First-principles data

compound	space group	theory	computed lowest direct bandgap [eV]
matlockite-type BaFCl	P4/nmm	GW (G₀W₀@PBE)	8.199